First-principles data

## Pca2₁ Hf0.5Zr0.5O2 with 3.12% Sr on cation sites, compensated by vacancies on 1.56% of O sites, Zr16Hf15SrO63 SQS (one configuration), (111) film, in-plane strain 0% biaxial, single domain, long axis labelled 1, polarization axis labelled 3 with its sense taken from the fluorite parent
LDA results
remark: not checked against measurements
elastic constant C11: 395 GPa
elastic constant C22: 381 GPa
elastic constant C33: 372 GPa
elastic constant C23: 129 GPa
elastic constant C13: 130 GPa
elastic constant C12: 161 GPa

## pristine ruthenium (0001) substrate, Si atom (bonded to 3 Ru of the surface) of reacted SiH2I2 (split into Si (on Ru), 2 × H (on Ru) and 2 × I (on Ru)), 0.99 nm⁻² coverage
PBEsol ΔSCF on r2SCAN+rVV10 geometries results
remark: not checked against measurements; other products may be lower
work-function-corrected Si 2p3/2 BE shift (adsorbate-free surface Φ added) relative to Si coordinated by 2 H and 2 I in gas-phase SiH2I2: -4.08 eV

## the gas-phase dissociative electron attachment e⁻ + RuCpCl → RuCp + Cl⁻
ωB97M-V//ωB97X-D3(BJ) results
remark: not checked against measurements
thermochemical threshold at 0 K: 1.26 eV

## abstraction ZrF4(g) + H(g) → ZrF3(g) + HF(g)
transition-state theory with Eckart tunneling on CCSD(T)//ωB97X-D3(BJ) results
remark: not checked against measurements; its basis overbinds saddles with such heavy atoms, so the barrier is probably too low
log10 k_HPL at 100 °C (k in cm³/molecule/s): -23.7
log10 k_HPL at 200 °C (k in cm³/molecule/s): -20.8
log10 k_HPL at 300 °C (k in cm³/molecule/s): -18.9
log10 k_HPL at 400 °C (k in cm³/molecule/s): -17.5

## wurtzite GaN (P63mc, hexagonal), Mn(Ga)-V(Ga) complex, M_tot = 2 μ_B at q = -1, M_tot = 3 μ_B at q = -2
r2SCAN results
remark: the spin is unsure; may be a broken-symmetry spin state; such barriers missed their lab check, and real ones can be far lower
classical barrier to electron trapping by the defect in charge state -1, from configuration-coordinate curves: 0.01 eV
Marcus barrier for electron capture in charge state -1: 0.03 eV

## isolated Al⁰–Mn⁰ atom pair, lowest-energy state found, with respect to the isolated atoms
scalar-relativistic ωB97M-V results
remark: not checked against measurements
interaction energy at a separation of 0.15 Å: 11079.9 eV
interaction energy at a separation of 0.2 Å: 6326.0 eV
interaction energy at a separation of 0.25 Å: 4015.4 eV
interaction energy at a separation of 0.3 Å: 2704.2 eV
interaction energy at a separation of 0.35 Å: 1826.4 eV
interaction energy at a separation of 0.4 Å: 1268.5 eV

## W5Si3 (I4/mcm, tetragonal), off-center substitutional Cl at the W site, Wyckoff position 4b (W)
LAK + defect scattering theory results
remark: not checked against measurements; spin-orbit coupling would change it
direction-averaged residual resistivity per atomic percent in the dilute limit: 64.3 μΩ cm per at.%

## gas-phase electron-impact dissociative ionization Ga(O)H + e⁻ → H⁺ + GaO + 2e⁻
B2GP-PLYP-D3(BJ)//ωB97X-D3(BJ) results
remark: not checked against measurements
thermochemical threshold at 0 K: 16.75 eV